Ru2Al3 in #139, substitutional Ga on the Al site (next to 9 Al and 5 Ru), substituted fraction x = 1/27; DFT-PBEsol; substitution energy 0.48 eV
Ga2SeS in P63mc, As substituting for S, under -1.5% of biaxial strain in the (0001) plane, 1 in 8; PET-OMat-S+D3(BJ) (machine-learned potential); substitution energy 1.80 eV
HfSnSi2O8 in #119, substitutional In on the Si site (site 1 of 2), substituted fraction x = 1/6; PET-OMat-S (machine-learned potential); substitution energy 7.05 eV
B2 IrAl in Pm-3m, Zn substituting for Al, 1 in 16; DFT-r2SCAN; substitution energy 0.90 eV
Hf2TiN3 in #12, substitutional C on the N site (site 2 of 2), substituted fraction x = 1/15; DFT (LDA) (remark: doubtful: it includes the strain energy of another functional's geometry); substitution energy 2.47 eV
TiNbAl6 in Cmmm, Mo substituting for Nb, 1 in 4; SevenNet-l3i5 (machine-learned potential); substitution energy 0.19 eV
WTe2, substitutional Mo on the W site in a sheet, substituted fraction x = 1/12; PET-OMat-S (machine-learned potential); substitution energy -0.61 eV
SiGe in #44, substitutional Sb on the Ge site (next to 3 Ge and 1 Si), (001) biaxial strain ε = -1% (a {10-10} plane of the underlying hexagonal structure), substituted fraction 1/16; PET-OMAD-S (machine-learned potential); substitution energy 0.75 eV
TaGeSi in #153, substitutional Sn on the Ta site, substituted fraction x = 1/9; PET-MAD-S 1.6 (machine-learned potential); substitution energy 4.52 eV
Ge4Si in I-4m2, P substituting for Si, 1 in 6; MACE-MPA-0 (machine-learned potential); substitution energy 0.00 eV
Al2PSb in #115, substitutional Te on the Sb site, substituted fraction x = 1/8; MACE-MPA-0 (machine-learned potential); substitution energy -0.33 eV
ScGe2SbTe5 in #156, substitutional In on the Ge site (site 2 of 2), substituted fraction x = 1/8; DFT-r2SCAN (remark: doubtful: it includes the strain energy of another functional's geometry); substitution energy -0.48 eV
Sc2LaAlO6 in #146, substitutional Ga on the Al site, substituted fraction x = 1/4; SevenNet-0+D3(BJ) (machine-learned potential); substitution energy 2.76 eV
Ta3CN2 in #187, substitutional Nb on the Ta site (next to 6 N), substituted fraction x = 1/12; DFT-PBE; substitution energy -0.06 eV
W3MoSe8 in P-6m2, P substituting for Se (site 2 of 4), 1 in 32; DFT-r2SCAN (remark: doubtful: it includes the strain energy of another functional's geometry); substitution energy 1.25 eV
Pb2SeTe in P-1, As substituting for Se, 1 in 8; PET-OMat-S (machine-learned potential); substitution energy 1.33 eV
HfZrN2 in #123, substitutional F on the N site (next to 2 Hf and 4 Zr), substituted fraction x = 1/16; PET-MAD-S 1.6 (machine-learned potential); substitution energy 0.36 eV
TlScS2 in P63/mmc, Cd substituting for Sc, under +1% of biaxial strain in the (0001) plane, 1 in 8; DFT (LDA) (remark: doubtful: it includes the strain energy of another functional's geometry); substitution energy 4.80 eV
Hf2TiCN2 in #156, substitutional Se on the C site, substituted fraction x = 1/4; DFT-r2SCAN (remark: doubtful); substitution energy 2.45 eV
rhombohedral Sb, substitutional As, substituted fraction x = 1/32; DFT-r2SCAN; substitution energy 0.07 eV
Ba2ScTaO6 in #38, substitutional Cl on the O site (next to 2 Ta), substituted fraction x = 1/18; SevenNet-0 (machine-learned potential); substitution energy 2.61 eV
MnAl2O4 spinel in #227, substitutional Bi on the Mn site, substituted fraction x = 1/8; DFT-PBE; substitution energy 4.92 eV
SnSi2C3 in #156, substitutional Ga on the Sn site, substituted fraction x = 1/4; DFT-PBE; substitution energy -0.92 eV
SnSi3Ge4 in #215, substitutional Ga on the Sn site, substituted fraction x = 1/4; r2SCAN+rVV10 (remark: doubtful); substitution energy -0.23 eV